Simulation summary

hcp cadmium metal [P6$_{3}$/mmc, hexagonal], +1.6% uniaxial strain along [0001] / PET-OMat-S (machine-learned potential) / strain energy: 0.384 meV/atom / stress along the uniaxial loading direction (positive for tension): 0.338 GPa
germanium, -1.5% biaxial strain in the (001) plane / MACE-MPA-0 (machine-learned potential) / strain energy: 3.904 meV/atom / direction-averaged in-plane stress σ$_{ip}$ (positive for tension): -1.794 GPa
rock-salt lead(II) telluride, +0.75% biaxial strain in the (001) plane / GFN1-xTB (tight binding) / strain energy: 3.242 meV/atom / direction-averaged in-plane stress σ$_{ip}$ (positive for tension): 2.208 GPa
Na2Te [Fm-3m], -1.6% uniaxial strain along [110] / PET-OMat-S (machine-learned potential) / strain energy: 0.633 meV/atom / stress along the uniaxial loading direction (positive for tension): -0.404 GPa
AlBN$_{2}$ [P3m1, trigonal], +1.2% biaxial strain in the (10-10) plane / GGA-PBE / strain energy: 3.752 meV/atom / direction-averaged in-plane stress σ$_{ip}$ (positive for tension): 6.123 GPa
C54 titanium disilicide [Fddd, orthorhombic], -0.75% uniaxial strain along [010] / MACE-MPA-0 (machine-learned potential) / strain energy: 0.584 meV/atom / stress along the uniaxial loading direction (positive for tension): -1.788 GPa
PtS [P42/mmc], -0.75% uniaxial strain along [001] / GFN1-xTB (tight binding) (remark: doubtful: it relaxed to a cell whose proportions differ from the given one's by over 8%) / strain energy: 0.250 meV/atom / stress along the uniaxial loading direction (positive for tension): -0.612 GPa
β-elemental tin [I4$_{1}$/amd, tetragonal], +1.5% biaxial strain in the (001) plane / SevenNet-0 (machine-learned potential) / strain energy: 2.581 meV/atom / direction-averaged in-plane stress σ$_{ip}$ (positive for tension): 0.929 GPa
germanium carbide [R$\bar{3}$m, rhombohedral], -2.4% biaxial strain in the (0001) plane / GFN1-xTB (tight binding) / strain energy: 16.76 meV/atom / direction-averaged in-plane stress σ$_{ip}$ (positive for tension): -9.088 GPa
B2NAs [P-4m2], +2% biaxial strain in the (100) plane, other dimensions held / PBE+D3(BJ) / strain energy: 11.89 meV/atom / direction-averaged in-plane stress σ$_{ip}$ (positive for tension): 9.880 GPa
zinc germanium dinitride [R$\bar{3}$m, rhombohedral], -2.4% biaxial strain in the (0001) plane / GGA-PBEsol / strain energy: 19.48 meV/atom / direction-averaged in-plane stress σ$_{ip}$ (positive for tension): -14.08 GPa
rutile GeO2 [P42/mnm], -1.2% biaxial strain in the (001) plane / PBE+D3(BJ) / strain energy: 3.368 meV/atom / direction-averaged in-plane stress σ$_{ip}$ (positive for tension): -4.391 GPa
niobium metal, -0.75% biaxial strain in the (001) plane / GFN1-xTB (tight binding) / strain energy: 0.592 meV/atom / direction-averaged in-plane stress σ$_{ip}$ (positive for tension): -0.974 GPa
Ta [Im-3m], -0.5% biaxial strain in the (001) plane / PET-MAD-S 1.6 (machine-learned potential) / strain energy: 0.251 meV/atom / direction-averaged in-plane stress σ$_{ip}$ (positive for tension): -0.501 GPa
CuAu-ordered GaAlAs2 [P-4m2], +1.6% uniaxial strain along [001] / CHGNet 0.3.0 (machine-learned potential) / strain energy: 0.263 meV/atom / stress along the uniaxial loading direction (positive for tension): 0.215 GPa
PtZrGe [F$\bar{4}$3m, cubic], +1% biaxial strain in the (111) plane / MACE-MPA-0 (machine-learned potential) / strain energy: 3.321 meV/atom / direction-averaged in-plane stress σ$_{ip}$ (positive for tension): 2.655 GPa